compound, case, functional, remark, relative energy with respect to bulk rutile (P42/mnm) and isolated HCl and H2O molecules at 0 K [meV per cation], excess energy of the underlying bulk polymorph over bulk rutile (P42/mnm) [meV per cation]
freestanding anatase (I41/amd) TiO2 (100) slab with 8 cation layers, "2×1 cell (72 Å²), 2 O on each side, each exchanged for 2 Cl", r2SCAN on r2SCAN+rVV10 geometries, not checked against measurements; these methods wrongly put other TiO2 phases below rutile, 37.8, -42.5